Computed values

HSE06 predicts that Co<sub>La</sub> in hexagonal La<sub>2</sub>O<sub>3</sub> in P-3m1, #164 (charge +2, spin 3, about Cs symmetry, nucleus: La with 7 O at 2.32 to 2.69 Å, 5.98 Å from the atom with the most spin) (remark: hardly checked against measurements for such a metal; a lower, rearranged state exists; the isotropic part lacks core polarization) has an isotropic part of the ¹³⁹La hyperfine tensor of 0.11 MHz and an anisotropic ¹³⁹La hyperfine coupling constant b (A∥ = a + 2b) of 4.72 MHz.